Computed values

Within PET-OMAD-S (machine-learned potential), MgHg4S4Se (R3m) is found to have a bulk modulus B of 56 GPa.